Crystal & Space group & Case & Functional & Average volume per atom [Å³ per atom] \\
\hline
MgBAsO5 & No. 152 & - & r2SCAN & 10 \\
Cu2HfSSe2 & C2/m & - & rSCAN & 20 \\
RbBeP & P63/mmc & - & r2SCAN & 22 \\
Eu3SnZnTe5 & R3m & at 0.5 GPa & r2SCAN & 32 \\